{"formula": "surface-bound NH3 on the (0001) facet of cobalt", "case": "supercell area of 0.85 nm²", "xc": "harmonic free energies on optB88-vdW//rev-vdW-DF2", "remark": "not checked against measurements; rough, and ignores reactions", "equilibrium adlayer density at 200 °C in 10 Pa NH3 [per nm²]": 0.0, "equilibrium adlayer density at 300 °C in 10 Pa NH3 [per nm²]": 0.0, "equilibrium adlayer density at 400 °C in 10 Pa NH3 [per nm²]": 0.0}
{"formula": "adlayer of H* on ScSi(010) (Sc/Si termination, c < a < b)", "case": "supercell area of 1.16 nm²", "xc": "harmonic free energies on optB88-vdW//rev-vdW-DF2", "remark": "not checked against measurements; rough, and ignores reactions", "equilibrium adlayer density at 200 °C in 10 Pa H2 [per nm²]": 0.0, "equilibrium adlayer density at 300 °C in 10 Pa H2 [per nm²]": 0.0, "equilibrium adlayer density at 400 °C in 10 Pa H2 [per nm²]": 0.0}